Compound & Space group & Method & Cell volume per atom [A^3/atom] \\
\hline
GeOF2 & Pnma & r2SCAN+rVV10 & 11.2 \\